K2LiLaBr6 in P21/c | r2SCAN+rVV10 shifted to the HSE06 gap | photon energy at which the direct absorption coefficient reaches 1 μm⁻¹ 5.80 eV | theoretical offset of the absorption onset above the band gap 0.13 eV | photon energy at which the direct absorption coefficient reaches 10 μm⁻¹ 5.87 eV | 589 nm absorption coefficient due to k-conserving transitions 0.00 per μm | ideal PCE at 0.5 μm absorber thickness (direct transitions only) 0.0 %